We ran GGA-PBEsol on monoclinic TaHfC2 (space group C2/m, No. 12) (C2/m order) and found that its electronic density of states near the Fermi level (within about 0.4 eV) is 0.263 states/eV per atom.